Computed values

rev-vdW-DF2 gives CH3 on the (110) surface of molybdenum precovered with 8.0 oxygen atoms per nm² (slab cell with a surface area of 1.12 nm²) a d_min(C–Mo), adsorbate C to surface Mo of 2.31 Å and a largest C-H bond length inside the adsorbate of 1.12 Å.